DFT results

## Gd15AcBi16O48 [R3]
HSE06 results
calculated band gap with spin-orbit coupling: 3.62 eV

## Hf2TcAl [P4/mmm]
r2SCAN results
net moment: 0.00 μB per atom

## Ba3Ta5O15 [P4/mbm]
r2SCAN results
remark: with most of the surface rearranged
elongation of the equilibrium shape: 1
flatness of the equilibrium shape: 1.2
mean surface energy of the equilibrium shape: 1.144 J/m²
formation energy of a 5 nm particle: -3.135 eV per atom
sphericity of the equilibrium shape: 0.91

## CeZn2Al2 [I4/mmm]
r2SCAN results
remark: the magnetic order is undecided
largest atomic moment: 0.95 μB
magnetisation: 0.00 T
size of the spin polarisation at Fermi level: 0.00 %
lead of parallel spins over the best other order: -3 meV per magnetic atom